Ti6O (space group P-31m), +3.6% uniaxial strain along [0001]; HSE06; mean density of states in a window of roughly ±0.2 eV centred on EF 0.487 states/eV per atom; energy relative to the unstrained structure 16.19 meV per atom; uniaxial normal stress (compression negative) 9.518 GPa
LaPdIn2Si (space group Imm2); r2SCAN; volume per atom 22 A^3/atom
CuCd2InS4 (space group I-42m); HISS (remark: without LO-TO splitting); highest phonon wavenumber at q = 0 (without LO–TO splitting) 330 cm⁻¹
HfFePt2 (space group P4/mmm); rev-vdW-DF2; magnetization M 0.5 μ_B/atom
Zr2Fe2Al (space group Immm), -1.5% [100] uniaxial strain; HSE12; volume per atom 16 A^3/atom
rock-salt ScP (space group Fm-3m); BLYP; mean density of states in a window of roughly ±0.4 eV centred on EF 0.129 states/eV per atom
CaAu2In (space group P4/mmm); PET-OMAD-S (machine-learned potential); frequency of the lowest Γ-point optical mode (negative values denote imaginary frequencies) 31.92 cm⁻¹
Li3UO4 (space group I4/mmm); PBEsol; volume per atom 10 A^3/atom